First-principles data

## CGd2 in R-3m
CHGNet 0.3.0 (machine-learned potential) results
C44: 2.51 GPa
Hill-averaged Poisson ratio: 0.368
longitudinal sound speed in the polycrystalline material: 2.467 km s⁻¹
polycrystalline shear wave velocity: 1.127 km s⁻¹
θ_D from the mean sound velocity: 130.2 K